{"formula": "CoSi(111) (B20 phase) with a clean, flat Si-terminated surface", "case": "cleaved so that the top layer lies 0.24 Å above the next layer, (Co), 1×1 cell", "xc": "LAK + Boltzmann transport", "remark": "the same calculation in r2SCAN missed its lab check on pure metals; leaves out conduction by topological surface states; a lower electronic state was found but not used", "diffuseness 1 - p of electron scattering (share of drift momentum lost, 0 if specular)": 0.457, "added resistivity times thickness per surface of a thick film [μΩ cm nm]": 116.45, "diffuseness 1 - p of electron scattering (share of drift momentum lost, 0 if specular) (before relaxation)": 0.460, "added resistivity times thickness per surface of a thick film (if it were fully diffuse) [μΩ cm nm]": 254.86}